Relaxed structures from a DFT study of Ge on Zn's site in MgZn3Se4 (P-43m)

They can include metastable forms and reference structures, such as a clean host or a free molecule. Learned potentials proposed many of the starting structures, and made any amorphous part.

A periodic cell (GeMg6Se24Zn17, charge +2), relaxed in r2SCAN with forces of up to 0.15 eV/Å left:
48
Lattice="-5.7376 -5.7376 5.7376 -5.7376 5.7376 5.7376 -5.7376 0 -11.4751" pbc="T T T"
Se -7.175 1.527 -7.245
Zn -8.569 -2.765 -5.792
Mg -11.436 0.022 -5.773
Mg -5.682 -0.013 -5.716
Zn -8.644 2.972 -5.686
Se -7.195 -1.459 -4.274
Se -9.995 1.476 -4.288
Se -12.934 4.242 -4.275
Se -10.041 -4.211 -4.232
Se -12.91 -1.512 -4.225
Ge -11.475 -2.858 -2.869
Zn -8.558 0.045 -2.935
Zn -2.869 -0.013 -2.868
Zn -11.475 2.859 -2.869
Zn -14.395 0.046 -2.802
Zn -5.736 2.861 -2.829
Se -7.196 -4.265 -1.469
Se -10.045 -1.509 -1.507
Se -4.263 -1.473 -1.473
Se -12.957 1.476 -1.451
Se -7.228 1.454 -1.462
Se -10.019 4.242 -1.461
Mg -11.521 0.025 0.04
Mg -5.738 -0.015 -0.013
Mg -0.058 -0.013 -0.02
Zn -8.605 2.855 0.021
Zn -8.564 -2.955 0.058
Se -10.021 -4.263 1.491
Se -7.224 -1.468 1.45
Se -12.953 -1.45 1.509
Se -10.006 1.45 1.465
Se -4.279 1.476 1.468
Se -7.217 4.263 1.474
Zn -5.742 -2.875 2.826
Zn -2.895 -0.039 2.762
Zn -8.607 -0.01 2.868
Zn -11.448 2.862 2.869
Zn -5.768 2.863 2.868
Zn -14.322 -0.039 2.975
Se -7.192 -4.262 4.248
Se -4.263 -1.449 4.231
Se -9.995 -1.466 4.284
Se -7.208 1.45 4.274
Se -4.282 4.278 4.275
Zn -8.653 -2.953 5.674
Zn -8.611 2.857 5.715
Mg -11.478 -0.015 5.754
Se -9.988 1.457 7.2

A periodic cell (GeMg6Se24Zn17), relaxed in r2SCAN:
48
Lattice="-5.7376 -5.7376 5.7376 -5.7376 5.7376 5.7376 -5.7376 0 -11.4751" pbc="T T T"
Se -10.035 -1.512 -7.174
Se -7.345 1.321 -7.098
Zn -8.561 -2.881 -5.756
Mg -5.73 -0.031 -5.703
Zn -8.656 2.856 -5.72
Se -9.885 -4.401 -4.367
Se -7.203 -1.486 -4.245
Se -10.026 1.462 -4.242
Ge -11.479 -2.86 -2.856
Zn -8.553 0.046 -2.867
Zn -2.87 -0.02 -2.872
Zn -11.477 2.875 -2.869
Zn -5.735 -2.871 -2.838
Se -7.208 -4.277 -1.463
Se -4.275 -1.458 -1.453
Se -12.929 1.461 -1.496
Se -7.17 1.509 -1.472
Se -10.007 4.27 -1.467
Se -9.859 -1.333 -1.329
Zn -8.552 -2.87 0.045
Mg -11.477 0.045 0.034
Mg -5.748 0.008 0
Zn -8.604 2.871 -0.004
Se -12.923 -1.504 1.435
Se -9.987 -4.278 1.46
Se -1.472 -1.468 1.469
Se -7.18 -1.449 1.507
Se -10.003 1.502 1.485
Se -4.271 1.459 1.462
Se -7.201 4.276 1.455
Zn -11.452 -2.871 2.837
Zn -5.739 2.865 2.841
Zn -5.762 -2.879 2.894
Zn -14.29 -0.062 2.875
Zn -2.934 -0.068 2.862
Zn -8.605 0.018 2.867
Se -10.034 -1.445 4.229
Se -4.275 4.255 4.247
Se -7.23 -4.282 4.273
Se -7.206 1.497 4.254
Zn -8.668 -2.875 5.685
Mg -11.47 0.008 5.736
Mg -5.738 0.036 5.71
Zn -8.606 2.872 5.737
Mg -5.749 5.711 5.707
Se -7.348 -1.354 7.074
Se -10.038 1.503 7.203
Zn -8.66 0.038 8.599

A periodic cell (GeMg6Se24Zn17, charge -2), relaxed in r2SCAN:
48
Lattice="-5.7376 -5.7376 5.7376 -5.7376 5.7376 5.7376 -5.7376 0 -11.4751" pbc="T T T"
Se -7.253 -1.484 -9.951
Se -7.372 1.347 -7.145
Se -10.122 -1.56 -7.025
Mg -5.704 0.015 -5.807
Zn -8.671 2.894 -5.758
Zn -8.54 -2.899 -5.671
Mg -11.569 -5.599 -5.624
Se -9.755 -4.456 -4.301
Se -7.142 -1.434 -4.282
Se -10.003 1.463 -4.253
Ge -11.917 -3.058 -3.404
Zn -2.862 -0.049 -2.99
Zn -11.465 2.863 -2.885
Zn -8.556 0.002 -2.824
Se -4.244 -1.459 -1.505
Se -7.123 1.518 -1.541
Se -9.952 4.269 -1.511
Se -9.854 -1.439 -1.444
Se -12.894 1.492 -1.446
Mg -11.363 -0.026 -0.061
Mg -5.728 0.013 -0.053
Zn -8.54 2.862 -0.06
Zn -8.514 -2.81 -0.026
Se -9.955 -4.276 1.363
Se -12.877 -1.511 1.366
Se -9.979 1.523 1.416
Se -7.143 4.275 1.377
Se -7.19 -1.386 1.467
Se -4.346 1.363 1.562
Zn -11.38 -2.818 2.771
Zn -11.454 2.868 2.848
Zn -5.848 -2.806 2.916
Zn -14.143 -0.071 2.888
Zn -8.671 0.017 2.874
Zn -5.726 2.926 2.87
Zn -3.026 -0.145 2.989
Se -7.263 -4.342 4.147
Se -9.966 -1.522 4.168
Se -7.216 1.539 4.226
Se -12.828 1.452 4.294
Se -4.351 4.339 4.33
Mg -11.284 -0.043 5.689
Mg -5.851 0.054 5.809
Zn -8.61 2.862 5.752
Zn -7.9 -3.615 6.447
Se -7.787 -1.071 6.871
Se -10.108 1.613 7.25
Zn -8.71 0.14 8.693

A periodic cell (GeMg6Se24Zn17, charge -4), relaxed in r2SCAN:
48
Lattice="-5.7376 -5.7376 5.7376 -5.7376 5.7376 5.7376 -5.7376 0 -11.4751" pbc="T T T"
Se -7.662 1.115 -7.069
Mg -5.731 0.204 -5.841
Zn -8.584 -2.918 -5.678
Mg -11.381 5.634 -5.716
Mg -11.469 0.011 -5.645
Se -9.903 -4.424 -4.355
Se -7.175 -1.415 -4.294
Se -10.024 1.595 -4.343
Se -4.262 1.371 -4.07
Zn -8.575 0.229 -3.02
Zn -5.833 -2.853 -2.855
Zn -11.452 2.793 -2.854
Zn -2.91 -0.084 -2.716
Ge -11.123 -2.484 -2.137
Se -12.958 1.472 -1.482
Se -7.111 1.639 -1.458
Se -7.262 -4.271 -1.43
Se -4.37 -1.514 -1.364
Se -10.04 4.275 -1.434
Se -9.303 -0.876 -1.048
Zn -13.26 -2.221 -0.921
Zn -9.497 -3.445 -0.631
Mg -11.494 -0.141 -0.095
Mg -5.987 -0.078 0.041
Zn -8.675 2.84 0.016
Se -4.376 1.395 1.398
Se -10.092 1.495 1.517
Se -7.252 4.249 1.53
Se -12.897 -1.486 1.553
Se -7.28 -1.529 1.62
Zn -3.044 -0.162 2.8
Zn -11.377 -2.768 2.888
Zn -14.308 -0.051 2.851
Zn -8.585 0.05 2.871
Zn -5.69 2.851 2.874
Zn -5.874 -2.86 2.996
Se -10.016 -1.36 4.328
Se -7.194 1.502 4.295
Se -7.239 -4.364 4.402
Se -4.364 -1.581 4.352
Zn -8.673 -2.85 5.752
Mg -11.563 0.026 5.789
Zn -8.645 2.826 5.765
Se -7.356 -1.403 7.094
Se -10.126 1.532 7.239
Se -7.236 4.217 7.192
Zn -8.645 0.043 8.512
Se -9.942 -1.482 9.934

A periodic cell (GeMg6Se24Zn17, charge -3, atomic moments summing to 0.5 μB), relaxed in r2SCAN with forces of up to 0.13 eV/Å left:
48
Lattice="-5.7376 -5.7376 5.7376 -5.7376 5.7376 5.7376 -5.7376 0 -11.4751" pbc="T T T"
Se -7.21 -1.44 -9.955
Zn -8.659 -0.074 -8.442
Se -10.056 -1.495 -7.059
Se -7.291 1.432 -7.143
Mg -5.782 -0.015 -5.804
Zn -8.725 2.783 -5.767
Zn -8.556 -2.903 -5.702
Mg -11.575 -5.484 -5.595
Mg -11.691 -0.274 -5.455
Se -9.763 -4.375 -4.23
Se -7.164 -1.475 -4.239
Se -10.088 1.389 -4.249
Ge -11.72 -2.61 -3.933
Zn -2.797 -0.067 -3.024
Zn -11.459 2.866 -2.892
Zn -8.641 -0.049 -2.814
Se -7.144 1.473 -1.564
Se -4.193 -1.475 -1.528
Se -12.889 1.458 -1.456
Se -9.959 4.262 -1.495
Se -9.895 -1.546 -1.432
Mg -5.671 0.017 -0.077
Zn -8.519 2.864 -0.071
Zn -8.479 -2.878 -0.033
Mg -11.378 -0.087 -0.049
Se -9.951 -4.348 1.33
Se -12.981 -1.514 1.35
Se -7.19 -1.359 1.417
Se -9.981 1.519 1.388
Se -7.066 4.231 1.368
Se -4.311 1.354 1.569
Zn -11.461 -2.89 2.641
Zn -8.65 0.037 2.842
Zn -14.14 -0.04 2.946
Zn -11.45 2.834 2.876
Zn -5.725 2.867 2.931
Zn -5.869 -2.7 2.961
Se -10.038 -1.557 3.959
Se -7.283 -4.31 4.131
Se -7.181 1.449 4.306
Se -12.718 1.366 4.377
Se -4.41 4.338 4.403
Mg -10.992 -0.149 5.8
Zn -8.572 2.864 5.775
Zn -7.939 -3.455 6.45
Se -8.325 -0.979 6.723
Se -10.132 1.746 7.315
Zn -8.802 0.146 8.753

A periodic cell (GeMg6Se24Zn17, charge -1, atomic moments summing to 0.5 μB), relaxed in r2SCAN:
48
Lattice="-5.7376 -5.7376 5.7376 -5.7376 5.7376 5.7376 -5.7376 0 -11.4751" pbc="T T T"
Se -7.221 -1.482 -9.97
Se -10.047 -1.525 -7.139
Se -7.366 1.326 -7.031
Zn -8.483 -2.855 -5.737
Mg -5.669 -0.003 -5.734
Mg -11.463 0.055 -5.731
Zn -8.657 2.91 -5.693
Mg -11.516 -5.619 -5.605
Se -9.651 -4.454 -4.373
Se -7.137 -1.443 -4.249
Se -9.992 1.472 -4.225
Ge -11.982 -3.417 -3.479
Zn -2.847 -0.012 -2.882
Zn -5.693 2.82 -2.911
Zn -11.451 2.872 -2.871
Zn -8.605 -0.046 -2.803
Se -10.007 -1.541 -1.559
Se -4.241 -1.468 -1.466
Se -12.872 1.472 -1.473
Se -7.167 1.472 -1.474
Se -9.945 4.279 -1.49
Se -7.124 -4.258 -1.425
Zn -8.607 -2.789 -0.066
Mg -11.371 -0.062 -0.073
Mg -5.711 0.011 0.001
Zn -8.581 2.859 -0.011
Se -9.931 -4.269 1.44
Se -12.844 -1.522 1.43
Se -9.988 1.467 1.45
Se -7.202 -1.435 1.46
Se -4.261 1.465 1.491
Se -7.18 4.266 1.456
Zn -5.793 -2.838 2.885
Zn -14.139 -0.065 2.904
Zn -2.921 -0.058 2.921
Zn -8.605 0.002 2.865
Zn -11.449 2.86 2.863
Zn -5.709 2.89 2.871
Se -10.022 -1.48 4.227
Se -7.199 1.497 4.243
Se -7.228 -4.263 4.257
Se -4.332 4.315 4.326
Zn -8.617 -2.863 5.736
Mg -11.414 -0.005 5.757
Zn -8.586 2.862 5.752
Se -7.445 -1.203 7.073
Se -10.049 1.541 7.236
Zn -8.698 0.096 8.698

A periodic cell (GeMg6Se24Zn17, charge +1, atomic moments summing to 0.7 μB), relaxed in r2SCAN:
48
Lattice="-5.7376 -5.7376 5.7376 -5.7376 5.7376 5.7376 -5.7376 0 -11.4751" pbc="T T T"
Se -7.272 1.407 -7.163
Zn -8.563 -2.841 -5.78
Mg -5.7 -0.023 -5.71
Zn -8.642 2.903 -5.709
Se -9.934 -4.336 -4.324
Se -7.196 -1.479 -4.271
Se -10.01 1.465 -4.268
Ge -11.474 -2.875 -2.875
Zn -8.557 0.034 -2.907
Zn -2.87 -0.026 -2.873
Zn -11.469 2.876 -2.875
Zn -5.727 2.856 -2.861
Se -7.197 -4.272 -1.471
Se -4.27 -1.47 -1.464
Se -12.93 1.465 -1.484
Se -7.203 1.473 -1.468
Se -10.005 4.258 -1.466
Se -9.941 -1.421 -1.416
Zn -8.559 -2.914 0.045
Mg -11.49 0.033 0.031
Mg -5.741 -0.004 -0.01
Zn -8.601 2.861 0.007
Se -10.001 -4.272 1.478
Se -12.927 -1.484 1.463
Se -7.198 -1.462 1.472
Se -9.998 1.47 1.473
Se -4.277 1.465 1.463
Se -7.205 4.265 1.463
Zn -2.913 -0.053 2.813
Zn -5.745 -2.879 2.858
Zn -14.293 -0.055 2.913
Zn -8.609 -0.01 2.866
Zn -11.458 2.861 2.877
Zn -5.754 2.856 2.857
Se -7.21 -4.274 4.251
Se -10.018 -1.461 4.263
Se -4.277 -1.481 4.266
Se -7.215 1.467 4.26
Se -4.276 4.259 4.259
Zn -8.652 -2.917 5.683
Mg -11.475 -0.003 5.745
Mg -5.718 0.032 5.699
Zn -8.607 2.86 5.725
Mg -5.771 5.713 5.7
Se -7.272 -1.421 7.146
Se -10.01 1.475 7.198
Se -7.201 4.256 7.196
Zn -8.653 0.036 8.633

A periodic cell (GeMg6Se24Zn17), relaxed in r2SCAN with forces of up to 0.11 eV/Å left:
48
Lattice="-5.7376 -5.7376 5.7376 -5.7376 5.7376 5.7376 -5.7376 0 -11.4751" pbc="T T T"
Se -10.006 -1.508 -7.143
Se -7.26 1.369 -7.137
Zn -8.548 -2.922 -5.749
Mg -5.744 -0.056 -5.686
Zn -8.63 2.819 -5.711
Se -9.816 -4.511 -4.39
Se -7.222 -1.514 -4.221
Se -10.008 1.414 -4.238
Se -4.257 1.398 -4.224
Se -12.944 4.236 -4.244
Ge -11.43 -2.878 -2.932
Zn -11.449 2.844 -2.873
Zn -5.746 -2.891 -2.811
Zn -2.864 -0.059 -2.82
Zn -8.582 -0.016 -2.816
Zn -5.728 2.79 -2.849
Se -12.906 1.438 -1.492
Se -7.222 -4.297 -1.427
Se -4.281 -1.492 -1.42
Se -7.202 1.448 -1.416
Se -10.011 4.232 -1.437
Se -9.895 -1.396 -1.286
Mg -5.754 -0.039 0.046
Zn -8.621 2.84 0.037
Zn -8.574 -2.918 0.105
Mg -11.513 0.007 0.08
Se -12.915 -1.574 1.489
Se -7.202 -1.485 1.547
Se -4.268 1.422 1.487
Se -10.025 1.466 1.521
Se -7.211 4.241 1.49
Zn -5.753 -2.881 2.937
Zn -14.268 -0.122 2.92
Zn -2.894 -0.064 2.89
Zn -8.631 -0.022 2.905
Zn -5.738 2.828 2.856
Se -7.214 -4.304 4.31
Se -10.055 -1.493 4.263
Se -7.227 1.476 4.27
Se -4.266 4.2 4.258
Zn -8.67 -2.903 5.716
Mg -5.762 0.014 5.727
Mg -5.741 5.651 5.717
Mg -11.481 -0.022 5.77
Zn -8.619 2.842 5.774
Se -7.394 -1.347 7.09
Se -10.059 1.487 7.239
Zn -8.674 0.027 8.635

A periodic cell (GeMg12Se48Zn35, charge +2), relaxed in r2SCAN:
96
Lattice="5.7376 11.4751 5.7376 5.7376 5.7376 -11.4751 -5.7376 11.4751 -5.7376" pbc="T T T"
Se 1.434 18.726 -15.706
Zn 2.916 17.151 -14.245
Se 4.26 12.94 -12.942
Se 1.459 15.71 -12.935
Se 4.257 24.411 -12.937
Zn 2.89 14.344 -11.446
Mg 0.056 17.188 -11.443
Zn 2.921 20 -11.402
Se 4.3 9.984 -9.97
Se 1.471 12.929 -10.006
Se 7.196 12.986 -10.008
Se -1.471 15.749 -10.026
Se 4.272 15.762 -10
Se 1.459 18.688 -9.975
Se 4.261 21.492 -10.015
Ge 5.74 8.621 -8.605
Zn -0.009 14.343 -8.6
Zn 5.744 14.393 -8.59
Zn 2.884 17.218 -8.583
Zn 0.009 20.099 -8.558
Zn 5.732 20.076 -8.607
Zn 2.856 22.944 -8.604
Zn 5.735 25.775 -8.606
Zn 2.819 11.547 -8.509
Se 4.305 7.253 -7.242
Se 1.443 10.012 -7.208
Se 7.179 9.979 -7.241
Se -1.5 12.946 -7.2
Se 4.274 12.985 -7.195
Se 1.463 15.745 -7.21
Se 7.213 15.769 -7.198
Se 4.268 18.699 -7.198
Se 1.474 21.494 -7.191
Se 7.22 21.486 -7.2
Se 4.269 24.401 -7.212
Zn 8.587 14.343 -5.751
Zn -2.826 14.456 -5.805
Mg 11.422 17.19 -5.768
Zn 8.561 19.998 -5.797
Zn 2.878 25.805 -5.756
Zn 2.815 8.71 -5.672
Mg -0.018 11.496 -5.72
Mg 5.686 11.51 -5.711
Zn 2.855 14.38 -5.713
Mg 0.014 17.225 -5.742
Mg 5.726 17.221 -5.739
Zn 2.855 20.079 -5.728
Mg 5.729 22.938 -5.737
Se 1.476 7.211 -4.289
Se -1.497 10.014 -4.271
Se 1.472 12.949 -4.267
Se 7.213 12.936 -4.282
Se -1.457 15.746 -4.26
Se 10.019 15.716 -4.274
Se 4.273 15.761 -4.261
Se 1.46 18.692 -4.259
Se 7.196 18.698 -4.255
Se 4.253 21.491 -4.267
Se 4.282 10.018 -4.24
Zn 8.566 17.152 -2.957
Zn 2.902 5.767 -2.878
Zn -0.002 8.616 -2.868
Zn 5.74 14.347 -2.886
Zn 0.038 14.352 -2.86
Zn 2.86 17.221 -2.875
Zn -0.012 20.088 -2.875
Zn 5.688 20.089 -2.867
Zn 2.843 22.953 -2.884
Zn 2.881 11.509 -2.846
Se 1.458 4.291 -1.509
Se 4.269 7.218 -1.456
Se 1.471 10.019 -1.482
Se -1.457 12.955 -1.47
Se 4.288 12.963 -1.466
Se 1.476 15.753 -1.468
Se 7.227 15.755 -1.478
Se 4.256 18.686 -1.467
Se 1.46 21.494 -1.46
Mg 0.051 5.782 -0.031
Zn 2.877 8.641 -0.008
Mg 0.018 11.474 0.006
Mg 5.739 11.485 0.003
Zn 2.87 14.345 -0.012
Mg 0.007 17.207 -0.007
Mg 5.735 17.218 -0.02
Zn 2.848 20.071 -0.007
Se 4.271 15.753 1.448
Se 4.271 10.018 1.469
Se 1.469 12.962 1.464
Se 7.209 12.958 1.456
Se 1.467 18.67 1.466
Zn 2.919 5.819 2.779
Zn 2.856 11.479 2.842
Zn 5.731 14.353 2.823
Zn 2.877 17.203 2.85
Se 4.279 12.95 4.24

A periodic cell (GeMg12Se48Zn35), relaxed in r2SCAN:
96
Lattice="5.7376 11.4751 5.7376 5.7376 5.7376 -11.4751 -5.7376 11.4751 -5.7376" pbc="T T T"
Se 4.253 12.95 -12.95
Se 1.466 15.75 -12.949
Se 4.274 18.676 -12.937
Zn 2.861 14.343 -11.478
Mg -0.005 17.174 -11.436
Zn 2.915 20.082 -11.431
Se 4.14 10.121 -10.112
Se 1.444 12.967 -10.018
Se -1.489 15.725 -9.981
Se 4.268 15.736 -10.008
Se 1.473 18.68 -10.011
Se 7.207 18.671 -9.999
Se 4.294 21.49 -9.977
Ge 5.742 8.586 -8.591
Zn 2.815 11.511 -8.601
Zn -0.004 14.344 -8.608
Zn 5.732 14.334 -8.605
Zn 2.869 17.201 -8.611
Zn -0.001 20.073 -8.608
Zn 5.733 20.064 -8.603
Zn 8.599 22.942 -8.607
Zn 2.87 22.952 -8.601
Zn 5.731 25.818 -8.607
Se 1.465 9.995 -7.208
Se -1.439 12.924 -7.233
Se 4.264 12.934 -7.204
Se 1.47 15.737 -7.209
Se 7.203 15.735 -7.207
Se 4.272 18.664 -7.208
Se 10.003 18.673 -7.197
Se 1.47 21.475 -7.21
Se 7.18 21.478 -7.227
Se 4.266 24.424 -7.199
Se 4.115 7.076 -7.072
Se 7.345 10.139 -7.086
Zn -2.816 14.337 -5.785
Zn 8.561 20.073 -5.771
Zn 2.809 8.6 -5.686
Mg 0.005 11.468 -5.737
Mg 5.738 11.508 -5.696
Zn 2.865 14.339 -5.737
Zn 8.604 14.343 -5.734
Mg 0.007 17.205 -5.74
Mg 5.734 17.197 -5.734
Zn 2.874 20.071 -5.749
Mg 5.735 22.948 -5.74
Se -4.123 12.823 -4.391
Se -1.437 9.973 -4.281
Se 4.264 9.997 -4.271
Se 1.47 12.937 -4.268
Se -1.465 15.741 -4.27
Se 4.262 15.733 -4.265
Se 9.999 15.751 -4.261
Se 1.476 18.674 -4.281
Se 7.202 18.67 -4.269
Se 4.272 21.47 -4.278
Se 1.439 7.185 -4.23
Se 7.21 12.966 -4.243
Zn 2.862 5.726 -2.855
Zn -0.005 8.594 -2.858
Zn -2.815 11.423 -2.867
Zn 2.861 11.46 -2.865
Zn 0 14.336 -2.872
Zn 5.711 14.329 -2.853
Zn 2.86 17.202 -2.871
Zn 8.544 17.155 -2.857
Zn -2.812 17.258 -2.869
Zn 0.02 20.08 -2.885
Zn 5.733 20.07 -2.872
Zn 2.874 22.939 -2.879
Se 1.465 4.253 -1.461
Se 4.272 7.2 -1.466
Se 1.466 9.996 -1.466
Se 4.254 12.926 -1.461
Se 1.464 15.738 -1.469
Se -1.431 18.714 -1.459
Se 4.269 18.666 -1.474
Se 1.487 21.463 -1.492
Se 7.161 15.707 -1.446
Mg 0.003 5.763 -0.025
Zn 2.872 8.601 -0.003
Mg 0.006 11.466 0.006
Mg 5.738 11.466 -0.002
Zn 2.859 14.334 -0.001
Zn 8.595 14.334 0.011
Mg 0.007 17.213 0.006
Mg 5.725 17.207 0.013
Zn 2.874 20.07 -0.009
Mg 0.006 22.911 -0.028
Se 1.474 7.201 1.472
Se 4.273 9.999 1.466
Se 7.198 12.931 1.474
Se 4.258 15.731 1.473
Se 1.471 18.687 1.47
Zn 2.874 11.462 2.871
Zn 5.731 14.333 2.868

A periodic cell (GeMg12Se48Zn35, charge +1, atomic moments summing to 0.7 μB), relaxed in r2SCAN:
96
Lattice="5.7376 11.4751 5.7376 5.7376 5.7376 -11.4751 -5.7376 11.4751 -5.7376" pbc="T T T"
Se 1.466 15.741 -12.946
Zn 2.872 14.344 -11.475
Mg 0.03 17.176 -11.433
Zn 2.918 20.044 -11.422
Se 4.213 10.054 -10.049
Se 1.463 12.949 -10.014
Se -1.478 15.736 -10.001
Se 4.268 15.744 -10.014
Se 1.472 18.682 -9.996
Se 4.279 21.489 -9.996
Ge 5.744 8.603 -8.605
Zn 2.826 11.527 -8.56
Zn 0 14.342 -8.606
Zn 5.735 14.357 -8.613
Zn 2.876 17.199 -8.604
Zn -0.001 20.074 -8.587
Zn 5.735 20.064 -8.605
Zn 2.863 22.948 -8.601
Zn 5.733 25.804 -8.608
Se 4.21 7.161 -7.156
Se 1.466 10.005 -7.203
Se 7.267 10.057 -7.163
Se -1.463 12.934 -7.216
Se 4.274 12.956 -7.204
Se 1.469 15.737 -7.211
Se 7.202 15.747 -7.21
Se 4.267 18.675 -7.209
Se 1.468 21.478 -7.207
Se 7.199 21.484 -7.214
Se 4.267 24.417 -7.205
Zn -2.812 14.386 -5.786
Zn 8.562 20.037 -5.785
Zn 2.825 8.646 -5.68
Mg 0.003 11.48 -5.734
Mg 5.709 11.511 -5.698
Zn 2.861 14.347 -5.732
Zn 8.593 14.345 -5.749
Mg 0.014 17.214 -5.747
Mg 5.728 17.204 -5.742
Zn 2.867 20.073 -5.745
Mg 5.731 22.946 -5.737
Zn 2.864 25.808 -5.736
Se 1.46 7.197 -4.261
Se -1.458 9.997 -4.279
Se 4.274 10.006 -4.255
Se -4.197 12.896 -4.316
Se 1.471 12.941 -4.269
Se 7.21 12.952 -4.262
Se -1.45 15.746 -4.27
Se 4.266 15.739 -4.27
Se 10.006 15.737 -4.273
Se 1.471 18.677 -4.274
Se 7.194 18.681 -4.27
Se 4.265 21.475 -4.274
Zn 2.871 5.736 -2.866
Zn 0.001 8.604 -2.866
Zn 2.859 11.473 -2.86
Zn 0.018 14.341 -2.867
Zn 5.721 14.337 -2.865
Zn 2.864 17.206 -2.875
Zn 8.557 17.164 -2.908
Zn -2.808 17.264 -2.909
Zn 0.007 20.078 -2.885
Zn 5.719 20.082 -2.866
Zn 2.865 22.943 -2.881
Zn -2.807 11.425 -2.824
Se 1.467 4.267 -1.473
Se -1.475 7.206 -1.474
Se 4.266 7.199 -1.463
Se 1.467 10 -1.472
Se -1.453 12.943 -1.46
Se 4.265 12.935 -1.467
Se 1.473 15.74 -1.472
Se 7.196 15.734 -1.462
Se -1.453 18.691 -1.461
Se 4.266 18.676 -1.473
Se 1.478 21.473 -1.478
Mg 0.033 5.777 -0.033
Zn 2.875 8.612 -0.008
Mg 0.015 11.466 0.006
Mg 5.736 11.469 -0.002
Zn 2.867 14.336 -0.007
Mg 0.013 17.208 -0.002
Mg 5.729 17.21 -0.001
Zn 2.869 20.069 -0.006
Se 1.474 7.215 1.47
Se 4.272 10.002 1.466
Se 1.47 12.943 1.467
Se 7.201 12.939 1.467
Se 4.268 15.737 1.463
Se 1.47 18.68 1.468
Zn 2.864 11.463 2.855
Zn 5.736 14.341 2.855
Zn 2.872 17.204 2.858
Se 4.269 12.937 4.259
Mg 5.715 11.438 5.7

A periodic cell (GeMg6Se24Zn17), relaxed in r2SCAN:
48
Lattice="-5.7376 -5.7376 5.7376 -5.7376 5.7376 5.7376 -5.7376 0 -11.4751" pbc="T T T"
Se -9.977 -1.535 -7.223
Se -7.285 1.343 -7.183
Mg -5.682 -0.056 -5.759
Mg -11.432 -0.05 -5.777
Zn -8.655 -2.991 -5.674
Zn -8.689 2.784 -5.677
Se -7.182 -1.509 -4.311
Se -10.077 -4.222 -4.192
Se -10.054 1.403 -4.23
Zn -8.557 -0.045 -2.915
Zn -2.841 -0.046 -2.894
Zn -5.733 2.837 -2.903
Zn -11.499 2.856 -2.848
Ge -12.392 -2.012 -1.993
Se -4.249 -1.493 -1.49
Se -12.955 1.436 -1.483
Se -7.192 1.438 -1.5
Se -9.972 4.236 -1.51
Se -9.902 -1.483 -1.445
Zn -8.555 -2.956 -0.006
Mg -17.126 0.019 0.041
Mg -11.43 0.003 0.02
Mg -5.74 -0.042 -0.034
Zn -8.596 2.838 -0.035
Se -12.945 -1.52 1.44
Se -7.199 -1.501 1.447
Se -4.282 1.429 1.438
Se -7.189 4.233 1.434
Se -9.989 -4.311 1.454
Se -9.984 1.47 1.472
Zn -2.905 -0.096 2.78
Zn -14.386 0.017 2.755
Zn -8.589 -0.029 2.837
Zn -5.737 2.843 2.844
Zn -5.751 -2.879 2.869
Zn -11.474 2.856 2.864
Se -7.178 -4.329 4.249
Se -9.996 -1.503 4.22
Se -12.927 1.416 4.222
Se -7.182 1.425 4.249
Se -4.267 4.234 4.243
Zn -8.638 -2.966 5.656
Mg -11.468 -0.043 5.691
Zn -8.585 2.834 5.701
Se -7.284 -1.472 7.097
Se -10.051 1.485 7.152
Se -7.182 4.227 7.16
Zn -8.678 0.046 8.532

A periodic cell (GeMg6Se24Zn17, charge +2), relaxed in HSE06:
48
Lattice="-5.7376 -5.7376 5.7376 -5.7376 5.7376 5.7376 -5.7376 0 -11.4751" pbc="T T T"
Se -7.162 1.514 -7.245
Zn -8.573 -2.77 -5.792
Mg -5.678 -0.013 -5.709
Zn -8.643 2.967 -5.686
Se -7.191 -1.46 -4.281
Se -10.006 1.474 -4.293
Se -10.05 -4.223 -4.227
Se -12.904 -1.496 -4.232
Ge -11.479 -2.857 -2.869
Zn -2.87 -0.026 -2.869
Zn -8.554 0.053 -2.943
Zn -11.476 2.867 -2.87
Zn -14.399 0.054 -2.793
Zn -5.744 2.865 -2.82
Se -7.185 -4.256 -1.469
Se -10.052 -1.499 -1.506
Se -4.271 -1.471 -1.464
Se -10.025 4.248 -1.453
Se -7.226 1.447 -1.45
Se -12.946 1.475 -1.443
Mg -11.521 0.026 0.045
Mg -5.736 -0.013 -0.011
Mg -0.064 -0.011 -0.025
Zn -8.604 2.859 0.023
Zn -8.565 -2.96 0.063
Se -7.215 -1.465 1.44
Se -10.028 -4.266 1.502
Se -12.95 -1.445 1.502
Se -10 1.44 1.459
Se -4.294 1.481 1.469
Se -7.206 4.265 1.466
Zn -5.732 -2.873 2.819
Zn -2.901 -0.038 2.754
Zn -8.608 -0.02 2.868
Zn -11.436 2.862 2.86
Zn -5.778 2.861 2.878
Zn -14.314 -0.04 2.982
Se -7.187 -4.267 4.235
Se -4.266 -1.441 4.235
Se -10 -1.464 4.299
Se -7.215 1.437 4.278
Se -4.289 4.28 4.282
Zn -8.651 -2.962 5.672
Mg -5.696 0.027 5.696
Zn -8.611 2.858 5.713
Mg -11.482 -0.013 5.75
Se -9.99 1.446 7.186
Se -7.192 4.248 7.191
